{"formula": "AgAlCu", "sg": "Imm2", "case": "(010) face, slab thickness = 4.8 Å", "xc": "DFT (r2SCAN)", "remark": "doubtful: it includes the strain energy of another functional's geometry", "surface energy [J/m2]": 1.42}
{"formula": "C3Hf4N", "sg": "Cmmm", "case": "point defect S_N, 1 in every 4 substituted", "xc": "DFT (PBE)", "remark": "doubtful: it includes the strain energy of another functional's geometry", "substitution energy [eV]": 2.18}
{"formula": "AlInS3", "sg": "P6_3/mmc", "case": "(10-10) face, slab thickness = 6.8 Å", "xc": "HSE06@PBE", "electron affinity [eV]": 4.47}
{"formula": "CGe3Si3", "sg": "Cm", "case": "neutral point defect V_Si (site 6 of 6), 28 atoms per supercell", "xc": "GFN1-xTB (tight binding)", "density of states within about 0.4 eV of the Fermi level [states/eV per atom]": 0.297}